Simulation summary

At the revPBE level, RuH3 [R-3c] shows a magnetic moment of 0.09 μB per atom.